TiCl4* on m-HfO2(001) fluorinated with 7.6 bridging F per nm² (undissociated, 0.95 molecules/nm²) was studied in r2SCAN+rVV10 (remark: one of several forms of this termination; the surface is metastable, as it has a lower form), where its shortest bond from adsorbate Cl to surface Hf equals 2.60 Å, its shortest bond from adsorbate Ti to surface O equals 1.90 Å and its largest change in Ti-Cl bond length on adsorption equals 0.254 Å.